First-principles data

r²SCAN+rVV10//rev-vdW-DF2 gives the reaction Ru(CH3)Cl3* → RuCl3* + CH3* on Ru(0001) (remark: this method puts whole depositions too far uphill) a ΔE_rxn (species adsorbed separately) of 0.16 eV. RPBE//rev-vdW-DF2 predicts that the reaction Ru(Me-amd)(CO)2* → Ru(Me-amd)(CO)* + CO* on Ru/Si-terminated CsCl-type RuSi(110) (Me-amd: N,N'-dimethylacetamidinate) (remark: this method puts whole depositions too far uphill) has a ΔE_rxn (species adsorbed separately) of -0.18 eV. HSE06-D3(BJ)//r²SCAN+rVV10 with a CCSD(T) cluster correction predicts that the etch step (*N)2(*NH)SiF + H2O(g) → (*N)2SiF(OH)···*NH2 (H2O adding across the Si-N back bond (to *NH); biaxially strained by +2%) on β-Si3N4(0001) with 6.0 NH2 and 6.0 NH per nm² (1.56 nm² cell) (remark: not checked against measurements) has an energy of adsorption before reaction (negative = favourable) of -0.39 eV and a ΔE_rxn from isolated reactants to product of 0.64 eV. r²SCAN+rVV10 on r²SCAN geometries gives a single Co impurity in porous organosilicate glass (SiCOH) with methyl groups numbering two-thirds of the Si atoms (+2 charge state, Fermi level at the middle of the gap, averaged over supercells using the most stable site in each) (remark: not checked against measurements; the glass is a bond-switching model) a solution energy relative to bulk Co of 4.60 eV and a solution energy with a gas-phase Co atom as reference of -0.29 eV. r²SCAN+rVV10//rev-vdW-DF2 gives adsorbed layer of Ru atoms on Al-terminated RuAl(100) (surface cell area 1.07 nm²) (remark: not checked against measurements; at best metastable in rev-vdW-DF2; may include the slab's own magnetism) an average formation energy per adsorbate at a coverage of 22.3 nm⁻², relative to bulk Ru of 0.55 eV. r²SCAN ΔSCF on r²SCAN+rVV10 geometries gives a Ti atom (bonded to 4 N, and to Co of the surface) of intact adsorbed Ti(NMe2)4 on pristine CoSi2(111) terminated by a complete Si–Co–Si triple layer (surface concentration Γ = 0.91 nm⁻²) (remark: not checked against measurements; less sure for a transition metal in a compound) a core-level Ti 2p3/2 binding-energy shift (relative to Ti bonded to 4 N in gaseous Ti(NMe2)4, after adding the adsorbate-free surface's work function) of 0.03 eV, an initial-state part of the Ti 2p3/2 shift (relative to Ti bonded to 4 N in gaseous Ti(NMe2)4, after adding the adsorbate-free surface's work function) of 3.17 eV and a final-state (screening) part of the Ti 2p3/2 shift (relative to Ti bonded to 4 N in gaseous Ti(NMe2)4, after adding the adsorbate-free surface's work function) of -3.14 eV. r²SCAN+rVV10 gives tricarbonyl(2,3-dimethylbutadiene)ruthenium adsorbed on W(110), with half a layer of O in threefold hollows (2×1) (molecularly adsorbed at 0.88 per nm²) (remark: at best metastable, as a reacted form is lower in r2SCAN+rVV10) a shortest bond from adsorbate C to surface W of 2.19 angstrom, a shortest bond from adsorbate O to surface W of 2.12 angstrom, a largest Δd(C-O) on adsorption of 0.217 angstrom, a largest Δd(Ru-C) on adsorption of 0.134 angstrom and a largest change in C-C bond length on adsorption of -0.039 angstrom. harmonic transition-state theory on RPBE//rev-vdW-DF2 predicts that the reaction tmm* → CH2C(CH)CH2* + H* on Mo/N-terminated β-Mo2N(001) (tmm: trimethylenemethane) (remark: the program warned about an electronic state) has a log10 of the forward rate constant in s⁻¹ at 200 °C of 7.0, a log10 of the forward rate constant in s⁻¹ at 300 °C of 8.0, a log10 of the forward rate constant in s⁻¹ at 400 °C of 8.7 and a log10 of the backward rate constant in site⁻¹ s⁻¹ at 300 °C and unit coverages of 7.2.